an O vacancy near the interface of amorphous Al2O3 on bixbyite In2O3(001) (0.0 Å into the bixbyite In2O3 from interface 1, at a site bonded to 1 Al + 2 In) was studied in TASK (remark: one site in one model; not converged with the cell's size; the same calculation in HSE06 missed its lab check), where its +2/0 ionization level above the VBM of bixbyite In2O3 equals 1.67 eV.